r2SCAN+rVV10 run on orthorhombic sodium beryllium iodide Na2BeI4 [Fddd, No. 70] finished: cell volume per atom = 35.7 Å³ per atom
r2SCAN+rVV10 with independent particles and r2SCAN+rVV10's gap, where absorption reaches 1 per μm run on tetragonal magnesium indium gallium telluride MgInGaTe4 [I-4, No. 82] finished: threshold energy hν for an absorption coefficient of 1 per micron = 1.27 eV
r²SCAN run on cubic thallium scandium chloride Tl3ScCl6 [Fm-3m, No. 225] finished: electron effective mass in the lightest direction = 1.092 m0, maximum directional electron effective mass = 1.092 m0, conduction-band density of states effective mass = 2.939 m0, energy of the next band above the CBM at the same k-point, relative to the CBM = 0.40 eV, minimum eigenvalue of the hole effective-mass tensor = 0.742 m0, m_h* along the heaviest direction = 0.742 m0
GGA-PBEsol run on hexagonal Re2Ga intermetallic [P63/mmc, No. 194] finished: phonon contribution to the resistivity at T = 300 K along the best-conducting axis = 21.53 μΩ·cm, ρ_max/ρ_min over crystal directions = 1.43, resistivity of a square wire of width 8 nm at 300 K = 32.0 μΩ·cm